Computed values

Q: What does derived from the RPA on the volume (on r²SCAN's orbitals) give for Th3IrO4H5 (P4/mbm)?
A: The mass density ρ within the random phase approximation (RPA) is 10.78 g/cm3.

Task: estimate the derived from the RPA on the volume (on r²SCAN's orbitals) result for MnBe4Al (P-6m2).
Answer: mass density ρ within the random phase approximation (RPA) 3.49 g/cm3

Q: What does derived from the RPA on the volume (on r²SCAN's orbitals) give for PtAlO2 (R-3m)?
A: The mass density ρ within the random phase approximation (RPA) is 10.08 g/cm3.

Task: estimate the derived from the RPA on the volume (on r²SCAN's orbitals) result for wurtzite-derived MnGeN2.
Answer: mass density ρ within the random phase approximation (RPA) 5.37 g/cm3
In the lab, it shows a density of 5.388 g/cm³ (MgGeN2 type, orthorhombic, calculated from unit cell).

Task: estimate the derived from the RPA on the volume (on r²SCAN's orbitals) result for U4Co3Ni (P-4m2).
Answer: mass density ρ within the random phase approximation (RPA) 16.68 g/cm3

Q: What does derived from the RPA on the volume (on r²SCAN's orbitals) give for Mg2(BO3)(OH) (P21)?
A: The mass density ρ within the random phase approximation (RPA) is 2.03 g/cm3.

Task: estimate the derived from the RPA on the volume (on r²SCAN's orbitals) result for Si3O5NH (Cm).
Answer: mass density ρ within the random phase approximation (RPA) 1.81 g/cm3

Q: What does derived from the RPA on the volume (on r²SCAN's orbitals) give for Ba2TeF2 (I4/mmm)?
A: The mass density ρ within the random phase approximation (RPA) is 5.50 g/cm3.

Q: What does derived from the RPA on the volume (on r²SCAN's orbitals) give for Re2Ru3Os2Ir5 (Pm)?
A: The mass density ρ within the random phase approximation (RPA) is 19.87 g/cm3.

Q: What does derived from the RPA on the volume (on r²SCAN's orbitals) give for hcp Ru?
A: The mass density ρ within the random phase approximation (RPA) is 12.31 g/cm3.
Experiment gives it a density of 12.45 g/cm³ (cph, 293 K).

Task: estimate the derived from the RPA on the volume (on r²SCAN's orbitals) result for Ba2LaPaO6 (Fm-3m).
Answer: mass density ρ within the random phase approximation (RPA) 6.64 g/cm3

Q: What does derived from the RPA on the volume (on r²SCAN's orbitals) give for Si3O4N2H2 (I-42d)?
A: The mass density ρ within the random phase approximation (RPA) is 2.24 g/cm3.

Q: What does derived from the RPA on the volume (on r²SCAN's orbitals) give for ZnWN2 (R3m)?
A: The mass density ρ within the random phase approximation (RPA) is 10.95 g/cm3.

Q: What does derived from the RPA on the volume (on r²SCAN's orbitals) give for Ru3Si (P4/mmm)?
A: The mass density ρ within the random phase approximation (RPA) is 10.47 g/cm3.

Task: estimate the derived from the RPA on the volume (on r²SCAN's orbitals) result for U2OsGa3 (P63/mmc).
Answer: mass density ρ within the random phase approximation (RPA) 13.77 g/cm3

Q: What does derived from the RPA on the volume (on r²SCAN's orbitals) give for SiO2 (Cmc21)?
A: The mass density ρ within the random phase approximation (RPA) is 2.05 g/cm3.
In the lab, SiO2 (α tridymite, C2/c) shows a density of 2270 kg/m³, or 2.27 g/cm³.